Compound; Space group; System; Functional; Remark; Result
ordered Mg0.5Zn0.5Pd; P4/mmm; (110) facet, 8.3 Å thick; vdW-DF3-opt1; doubtful; density of states within about 0.2 eV of the Fermi level 0.350 states/eV per atom
V6IrGe; Pm-3; Al_Ge defect, 1 out of 4; HSE06; -; density of states within about 0.4 eV of the Fermi level 0.648 states/eV per atom
InBi4Se7; P-3m1; neutral V_Bi defect (site 2 of 2), 36-atom supercell, elemental reference states; r2SCAN+SOC; doubtful: it includes the strain energy of another functional's geometry; defect formation energy 1.73 eV
SnTeS4; C2/m; 2D slab, 3-layer slab; LDA; -; mean electron mass 0.38 m_e
KInH; R-3m; neutral Kr_i defect, supercell size: 24 atoms; r²SCAN; -; largest shift of a host atom 0.084 Å
Sc3GeTe2; C2/c; Si substituting for Ge, 1 in 6; MACE-MPA-0 (machine-learned potential); -; substitution energy 0.27 eV
Pd4Cu3Sn2; C2/m; neutral V_Sn defect, 36-atom supercell, elemental reference states; GGA-PBEsol; doubtful; defect formation energy 2.49 eV
Hf2Ti3Rh; R-3m; neutral V_Ti defect, 24-atom supercell, elemental reference states; GGA-PBEsol; -; defect formation energy 2.47 eV